Computed values

Formula	Space group	System	experimental value	Method	Result
wurtzite MgSe	P6$_{3}$mc	ε$_{biax}$ = +3.6% in the (11$\bar{2}$0) plane, all other strains zero	unstrained MgSe (zinc blende, F-43m): band gap = 4.05 eV (300 K)	DFT-LDA	theoretical smallest direct gap 2.056 eV
orthorhombic LuGaO$_{3}$	Imma	-	-	HSE	theoretical smallest direct gap 5.341 eV
Zr3S2Se4	P3m1	-	-	HSE06+D3(BJ)	theoretical smallest direct gap 1.717 eV
orthorhombic YScO$_{3}$	Imma	5 GPa	-	r2SCAN0	theoretical smallest direct gap 6.493 eV
tetragonal SrCa$_{2}$NAs	P4/mmm	-	-	HSE	theoretical smallest direct gap 1.047 eV
CaP4	P21/c	-	-	HSE	theoretical smallest direct gap 1.736 eV
rhombohedral LaHF$_{2}$	R3m	-	-	HSE06+D3	theoretical smallest direct gap 6.184 eV
Li3VSe4	P-43m	-	-	HSE	theoretical smallest direct gap 2.811 eV; harmonic mean of the directional hole effective masses 1.445 mₑ